DFT results

When Ni4As3Bi (space group Pmm2) (uniaxially strained by -1.5% along [100], zero transverse strain) is calculated with revPBE, the mean density of states in a window of roughly ±0.2 eV centred on EF is 0.605 states/eV per atom.
We ran r²SCAN+D3(BJ)-ATM on TaVS5 (space group Pmm2) and found that its mean density of states in a window of roughly ±0.2 eV centred on EF is 0.220 states/eV per atom.
We ran PBEsol on La2IrAuSi2 (space group Imm2) and found that its mean density of states in a window of roughly ±0.2 eV centred on EF is 0.655 states/eV per atom.
When WNbMo2 (space group P2/m) is calculated with r2SCAN, the mean density of states in a window of roughly ±0.2 eV centred on EF is 0.420 states/eV per atom and the avg. Fermi velocity vF is 7.961 10⁵ m/s.
We ran PBE on TaNb3N4 (space group Pmm2) (-3% biaxial strain in the (001) plane, other dimensions held) and found that its mean density of states in a window of roughly ±0.2 eV centred on EF is 0.189 states/eV per atom and its average in-plane stress (σxx + σyy)/2 (tensile > 0) is -26.77 GPa.
We ran PBE on CdMn3S4 (space group P-3m1) (at 1.5 gigapascals) (remark: doubtful) and found that its mean density of states in a window of roughly ±0.2 eV centred on EF is 0.050 states/eV per atom and its spin polarization near the Fermi level is 2.81 %.
When an ultrathin sheet of TaRe2S5Se (uniaxial strain of -1.2% in the sheet plane, transverse to the shortest primitive vector) is calculated with r2SCAN (remark: doubtful: the average over energy may be far from the value at the Fermi level itself, and can even change the other way), the mean density of states in a window of roughly ±0.2 eV centred on EF is 0.374 states/eV per atom.
We ran PBEsol on CoNiSi2 (space group Pmn21) and found that its mean density of states in a window of roughly ±0.2 eV centred on EF is 0.337 states/eV per atom.
We ran r2SCAN on PbIrPAs (space group P3m1) and found that its mean density of states in a window of roughly ±0.2 eV centred on EF is 0.385 states/eV per atom and its avg. Fermi velocity vF is 6.907 10⁵ m/s.
We ran PBE on Ga3AlN2As2 (space group P3m1) (at 10 GPa) and found that its mean density of states in a window of roughly ±0.2 eV centred on EF is 0.134 states/eV per atom.
When Ta2WOs (space group Fm-3m) is calculated with r2SCAN, the mean density of states in a window of roughly ±0.2 eV centred on EF is 0.220 states/eV per atom and the avg. Fermi velocity vF is 4.654 10⁵ m/s.
When Pb3WS6 (space group Fm-3m) is calculated with PW91 (remark: doubtful), the mean density of states in a window of roughly ±0.2 eV centred on EF is 0.281 states/eV per atom.
We ran r2SCAN on Si4C3Ge (space group Amm2) and found that its mean density of states in a window of roughly ±0.2 eV centred on EF is 0.092 states/eV per atom.
We ran WC on Ti2TaVSi4 (space group Pmmm) (uniaxially strained by -0.75% along [010]) and found that its mean density of states in a window of roughly ±0.2 eV centred on EF is 0.553 states/eV per atom.
We ran PBE on Fe4PbSi3 (space group R3) (in the unit cell of Fe4GeSi3) and found that its mean density of states in a window of roughly ±0.2 eV centred on EF is 0.831 states/eV per atom.
We ran r²SCAN+rVV10 on germanium(II) selenide (space group P63/mmc) and found that its mean density of states in a window of roughly ±0.2 eV centred on EF is 0.131 states/eV per atom.
We ran LDA (VWN) on LiMgSn (space group P63/mmc) (in the unit cell of LiHgSn) (remark: doubtful) and found that its mean density of states in a window of roughly ±0.2 eV centred on EF is 0.382 states/eV per atom.
We ran AM05 on SrCu4As2 (space group R-3m) (-3% equibiaxial strain in (0001)) and found that its mean density of states in a window of roughly ±0.2 eV centred on EF is 0.292 states/eV per atom.
We ran PW91 on WNb3 (space group P4/mmm) and found that its mean density of states in a window of roughly ±0.2 eV centred on EF is 1.084 states/eV per atom and its avg. Fermi velocity vF is 5.602 10⁵ m/s.
When aluminum monophosphide (space group Fm-3m) (in the unit cell of AlAs) is calculated with LDA, the mean density of states in a window of roughly ±0.2 eV centred on EF is 0.405 states/eV per atom and the avg. Fermi velocity vF is 6.339 10⁵ m/s.
When Fe2PtNi (space group Cmmm) is calculated with LDA, the mean density of states in a window of roughly ±0.2 eV centred on EF is 0.704 states/eV per atom, the avg. Fermi velocity vF is 3.818 10⁵ m/s, the spin polarization near the Fermi level is -39.04 % and the max. atomic spin moment ms is 2.670 Bohr magnetons.
When zirconium(III) chloride (space group P63/mcm) (-2% equibiaxial strain in (11-20)) is calculated with PBEsol (remark: doubtful), the mean density of states in a window of roughly ±0.2 eV centred on EF is 0.385 states/eV per atom.
We ran LDA on AsVS2Se2 (space group P3m1) and found that its mean density of states in a window of roughly ±0.2 eV centred on EF is 0.582 states/eV per atom, its spin polarization near the Fermi level is -11.90 % and its max. atomic spin moment ms is 0.542 Bohr magnetons.
We ran PBE on Au4N3H3 (space group C2) (in the unit cell of Au4N3F3) and found that its mean density of states in a window of roughly ±0.2 eV centred on EF is 0.485 states/eV per atom.